compound, space group, method, result
C₂₂H₁₈Cl₄O₄, "C2/m, no. 12", r²SCAN+rVV10, per-atom electron population of the occupied C(2p) states 2.7; C 2p-band center vs. VBM (occupied states) -5.53 eV; per-atom electron population of the occupied H(1s) states 0.6; H 1s-band center vs. VBM (occupied states) -5.69 eV; per-atom electron population of the occupied O(2p) states 4.6; O 2p-band center vs. VBM (occupied states) -4.91 eV
UBaCsCl₆, "P-31c, no. 163", r²SCAN+U, per-atom electron population of the occupied Cs(5p) states 6.0; Cs 5p-band center vs. VBM (occupied states) -8.91 eV; per-atom electron population of the occupied Ba(5p) states 6.0; Ba 5p-band center vs. VBM (occupied states) -13.49 eV; per-atom electron population of the occupied U(6d) states 1.6; per-atom electron population of the occupied U(5f) states 3.2
ZrCe₂Rb₂Se₆, "C2/m, no. 12", r²SCAN+rVV10, per-atom electron population of the occupied Rb(4p) states 6.0; Rb 4p-band center vs. VBM (occupied states) -11.78 eV; per-atom electron population of the occupied Ce(5d) states 1.7; per-atom electron population of the occupied Ce(4f) states 1.2; Ce 4f-band center vs. VBM (occupied states) -0.25 eV; per-atom electron population of the occupied Zr(4d) states 2.5
SrYAgSeS2, Cmcm, r²SCAN, per-atom electron population of the occupied Ag(4d) states 9.7; Ag 4d-band center vs. VBM (occupied states) -4.00 eV; per-atom electron population of the occupied Y(4d) states 1.8; per-atom electron population of the occupied Se(4p) states 5.0; Se 4p-band center vs. VBM (occupied states) -2.41 eV; per-atom electron population of the occupied S(3p) states 5.0
AuAgTeS₃, "P2₁/m, no. 11", r²SCAN, per-atom electron population of the occupied Ag(4d) states 9.8; normalized first moment of the occupied Ag 4d projected density of states about EF -3.91 eV; per-atom electron population of the occupied Au(5d) states 9.2; normalized first moment of the occupied Au 5d projected density of states about EF -5.18 eV; per-atom electron population of the occupied Te(5s) states 1.9; normalized first moment of the occupied Te 5s projected density of states about EF -11.80 eV
SnFeLaSrO₆, "Pc, no. 7", r²SCAN+U, per-atom electron population of the occupied La(5d) states 1.2; La 5d-band center vs. VBM (occupied states) -2.62 eV; per-atom electron population of the occupied La(4f) states 0.2; La 4f-band center vs. VBM (occupied states) -1.80 eV; per-atom electron population of the occupied Fe(3d) states 5.6; Fe 3d-band center vs. VBM (occupied states) -5.56 eV
AuCu3-type Pb₃La, -, r²SCAN, per-atom electron population of the occupied Pb(6p) states 2.3; normalized first moment of the occupied Pb 6p projected density of states about EF -2.35 eV
Fe₃Ti₃Ge₂Si, "P-62m, no. 189", r²SCAN, per-atom electron population of the occupied Ge(4p) states 3.2; normalized first moment of the occupied Ge 4p projected density of states about EF -3.47 eV; per-atom electron population of the occupied Si(3p) states 3.2; normalized first moment of the occupied Si 3p projected density of states about EF -3.92 eV
MgAg14Ge, Amm2, r²SCAN, per-atom electron population of the occupied Ag(4d) states 9.9; normalized first moment of the occupied Ag 4d projected density of states about EF -4.82 eV; per-atom electron population of the occupied Ge(4s) states 1.8; normalized first moment of the occupied Ge 4s projected density of states about EF -8.30 eV; per-atom electron population of the occupied Ge(4p) states 3.4; normalized first moment of the occupied Ge 4p projected density of states about EF -3.25 eV
Zn₂CuBaF₈, "P-1, no. 2", r²SCAN+U, per-atom electron population of the occupied F(2p) states 5.8; F 2p-band center vs. VBM (occupied states) -2.76 eV
SnAu₂Y, "P6₃/mmc, no. 194", r²SCAN, per-atom electron population of the occupied Y(4d) states 2.1; normalized first moment of the occupied Y 4d projected density of states about EF -2.79 eV; per-atom electron population of the occupied Au(5d) states 9.6; normalized first moment of the occupied Au 5d projected density of states about EF -4.97 eV; per-atom electron population of the occupied Sn(5s) states 1.5; normalized first moment of the occupied Sn 5s projected density of states about EF -7.62 eV
C6H8CdCl2N2, P21/m, r²SCAN+rVV10, per-atom electron population of the occupied C(2p) states 2.8; C 2p-band center vs. VBM (occupied states) -4.86 eV; per-atom electron population of the occupied Cl(3p) states 5.7; Cl 3p-band center vs. VBM (occupied states) -2.30 eV
GaLa₄Ge₃, "Pmm2, no. 25", r²SCAN, per-atom electron population of the occupied Ga(4p) states 2.1; normalized first moment of the occupied Ga 4p projected density of states about EF -1.80 eV; per-atom electron population of the occupied Ge(4s) states 1.3; normalized first moment of the occupied Ge 4s projected density of states about EF -8.38 eV; per-atom electron population of the occupied Ge(4p) states 2.8; normalized first moment of the occupied Ge 4p projected density of states about EF -2.34 eV
Co₉V₂Ti, "P4/mmm, no. 123", r²SCAN, per-atom electron population of the occupied Ti(3d) states 3.0; normalized first moment of the occupied Ti 3d projected density of states about EF -2.69 eV; per-atom electron population of the occupied V(3d) states 3.9; normalized first moment of the occupied V 3d projected density of states about EF -2.86 eV; per-atom electron population of the occupied Co(3d) states 7.8; normalized first moment of the occupied Co 3d projected density of states about EF -2.42 eV
Ni₂Mn₃SbP₆O₂₄, "P1, no. 1", r²SCAN+U, per-atom electron population of the occupied Ni(3d) states 8.2; Ni 3d-band center vs. VBM (occupied states) -3.94 eV; per-atom electron population of the occupied Mn(3d) states 4.8; Mn 3d-band center vs. VBM (occupied states) -3.89 eV; per-atom electron population of the occupied Sb(5s) states 0.7; Sb 5s-band center vs. VBM (occupied states) -11.44 eV
Pt₃PdCa₂Si₄, "P-4m2, no. 115", r²SCAN, per-atom electron population of the occupied Pd(4d) states 9.3; normalized first moment of the occupied Pd 4d projected density of states about EF -3.99 eV; per-atom electron population of the occupied Pt(5d) states 9.0; normalized first moment of the occupied Pt 5d projected density of states about EF -4.45 eV; per-atom electron population of the occupied Si(3p) states 3.0; normalized first moment of the occupied Si 3p projected density of states about EF -3.93 eV